Computed values

compound & case & functional & remark & ¹⁷O C_Q [MHz] \\
\hline
amorphous form of InGaZnO4 & O atom (bonded to 1 In, 1 Ga and 1 Zn; 2.91 Å from the defect) at an O vacancy holding two H (charge 0; as two H on metals; the missing O was bonded to 1 Ga and 2 Zn; nearest metals Zn at 1.5 Å, Zn at 2.7 Å, Zn at 2.8 Å, Zn at 3.5 Å and Ga at 3.5 Å) & LAK on r²SCAN geometries & such values missed their lab check; a learned potential made the glass; the structure isn't a minimum in HSE06; includes a lasting rearrangement of the glass & 4.68 \\